First-principles data

- monoclinic zirconia (P21/c, #14), nearest-neighbor H_i–Cl_O pair, charge -1, spin 1/2, on the O site with 3 Zr at a mean 2.09 Å, about C1 symmetry, nucleus: Zr with 7 O at 2.05 to 2.28 Å, 3.17 Å from the atom with the most spin: r2SCAN on HSE06 geometries (remark: not checked against measurements) quadrupolar coupling constant of ⁹¹Zr -9.05 MHz